Simulation summary

1. TaNbW2 (C2/m): PET-OMat-S (machine-learned potential) bulk elastic modulus 234 GPa